First-principles data

When trigonal ZnHg2STe2 (P3m1) is calculated with DFT-PBEsol, the C44 is 13.74 GPa, the ν_VRH is 0.350, the longitudinal sound speed in the polycrystalline material is 3.134 km/s, the shear sound speed (polycrystalline) is 1.504 km/s and the Debye temperature from elastic constants is 163.7 K.